Calculated properties

Within r2SCAN on HSE06 geometries, the C-vacancy pair (C(O)–V(O)) in ferroelectric orthorhombic HfO₂ (charge -1, spin 1/2, on the O site with 3 Hf at a mean 2.10 Å and the O site with 4 Hf at a mean 2.18 Å, about C1 symmetry, nucleus: Hf with 6 O at 2.09 to 2.21 Å, with the most spin) (remark: hardly checked against measurements for such a metal; this charge is never the stable one; the electron may be partly the host's own; the orbital term is left out, and may be large; the isotropic part lacks core polarization) is found to have a ¹⁷⁷Hf Fermi contact hyperfine interaction of 301 MHz and a dipolar ¹⁷⁷Hf hyperfine coupling constant T (A∥ = a_iso + 2T) of 15.5 MHz.